{"compound": "Si2CGe", "space_group": "P3m1", "method": "PBE", "remark": "doubtful: it includes the strain energy of another functional's geometry", "formation energy [eV per atom]": 0.4}
{"compound": "AlGa4AsSb4", "space_group": "Cm", "method": "r2SCAN", "volume [A^3/atom]": 28}